Computed values

Crystal  Space group  Case  Method  Remark  Result
Dy₂(CN₂)NCl  Cmmm, no. 65  -  r²SCAN+rVV10  -  mass per unit volume 6.40 g/cm3; formation energy with respect to competing phases -19 meV atom⁻¹
zinc monoarsenide  Pbca, no. 61  (111) face  r²SCAN+rVV10  -  surface energy σ 0.70 J m⁻²
LaHg₂  P6/mmm, no. 191  -  vdW-DF-cx  -  formation energy per atom -0.58 eV atom⁻¹
RbK₂TbV₂O₈  P3̄m1, no. 164  -  HSE06  4f levels left out  theoretical smallest direct gap 5.10 eV; theoretical band gap with SOC 4.96 eV
Zr2Co  I4/mcm  (211) surface  r²SCAN  -  vacuum work function 3.86 eV
Sc8C3N  R-3m  -  r²SCAN  -  mean atomic volume 17.2 Å^3/atom
ordered YSe₀.₇₅S₀.₂₅  I4/mmm, no. 139  -  r²SCAN  -  formation energy per atom -2.06 eV atom⁻¹
Mn2Fe  I4/mmm  -  r²SCAN  -  mean atomic volume 13.0 Å^3/atom
HgBeTe2  I-42d  -  HSE06  -  theoretical smallest direct gap 1.88 eV; mass per unit volume 6.91 g/cm3; formation energy with respect to competing phases 24 meV atom⁻¹
MgRu₂Sb  Fm3̄m, no. 225  -  r²SCAN  -  total magnetic moment per atom 0.00 μB per atom
Cu₂ZnIn₂S₅  Cm, no. 8  -  derived from AMSET without the carriers' screening of phonons (r²SCAN's bands fitted to HSE06's, with spin-orbit coupling), and from the phonons' Boltzmann equation (r²SCAN)  -  figure of merit zT at 600 K and optimal electron doping, with κl scaled from its 300 K value 0.095
Mg2SiO4  P-3m1  -  HSE06  -  κL along the highest-κL direction (BTE, HSE06, 300 K) 12.83 W m-1 K-1